| Compound | Symmetry | Functional | Remark | Computed band gap [eV] | experiment |
|---|---|---|---|---|---|
| rhombohedral CaHf4N5 | No. 166 | r2SCAN meta-GGA | - | 0.00 | - |
| tetragonal Ba2FO3Sc | No. 107 | HSE06 hybrid DFT | - | 5.04 | - |
| MnSe | Amm2 | HSE06 hybrid DFT | - | 2.28 | MnSe (NaCl type, Fm-3m): band gap = 2.5 eV |
| NaGeAsSe3 | P21/m | HSE06 hybrid DFT | - | 1.21 | - |
| monoclinic C15H10N2O2S | No. 9 | HSE06 hybrid DFT | - | 3.80 | - |
| YInSn2Br8 | P2/m | HSE06 hybrid DFT | - | 2.43 | - |
| M'-europium orthotantalate | - | r2SCAN meta-GGA | - | 0.78 | - |
| orthorhombic Se3Sn2Sr | No. 26 | HSE06 hybrid DFT | - | 0.69 | - |
| orthorhombic C10H18N4O3 | No. 63 | HSE06 hybrid DFT | - | 3.86 | - |
| triclinic C13H21BrMgO | No. 2 | HSE06 hybrid DFT | - | 5.10 | - |
| orthorhombic As3Ge3Na | No. 26 | r²SCAN+rVV10 | - | 1.05 | - |
| triclinic CoK4Mo4O15 | No. 2 | r²SCAN+U | - | 3.37 | - |
| rhombohedral B2CrO6Zn | No. 148 | HSE06 hybrid DFT | - | 1.79 | - |
| NbAl | P21/m | r2SCAN meta-GGA | - | 0.00 | - |
| tetragonal DyLi2O2PrSe2 | No. 99 | HSE06 hybrid DFT | 4f levels left out | 3.48 | - |
| monoclinic Ga4Rh2Sc3 | No. 12 | r2SCAN meta-GGA | - | 0.00 | - |